* CaSc4O6 [Cmcm]: DFT-r2SCAN formation energy per atom -3.47 eV/atom
* GdAg3Br6 [C2], (10-1) surface: the study of adsorption in HSE06+D4 (starting from r²SCAN+rVV10's structures) HSE06-D4 adsorption energy of CO -0.536 eV